Calculated properties

Calculations on YAg3Ge (P4mm) with AM05 yield a density of electronic states g(E) within roughly 0.2 eV on either side of the Fermi level of 0.536 states/eV per atom. Calculations on MgHf3As4 (Pm-3m) with vdW-DF3-opt1 yield a density of electronic states g(E) within roughly 0.2 eV on either side of the Fermi level of 0.315 states/eV per atom, an isotropic shear modulus μ (Hill approximation) of 67.87 GPa, an isotropic Young's modulus in the Voigt–Reuss–Hill (VRH) scheme of 170.6 GPa, a single-crystal elastic constant C11 of 281.8 GPa, a single-crystal elastic constant C12 of 34.43 GPa and a single-crystal elastic constant C44 of 44.36 GPa.